Calculated properties

LaNiGe2Si (I4mm) by PBEsol (remark: without LO-TO splitting) → top optical phonon 351 cm-1
alpha-Bi2SeO5, (001) plane strained biaxially by +1.5% by rVV10 (remark: without LO-TO splitting) → top optical phonon 741 cm-1
Mg6AuAg (I4/mmm) by PET-OMat-S (machine-learned potential) (remark: without LO-TO splitting) → top optical phonon 249 cm-1
Ba2Y2LiAg3 (I4mm), -1% [001] uniaxial strain by MACE-MPA-0 (machine-learned potential) (remark: without LO-TO splitting) → top optical phonon 279 cm-1